DFT results

rock-salt CdS, point defect Cu_Cd, 1/16 substitution; GGA-PBEsol; substitutional energy 1.36 eV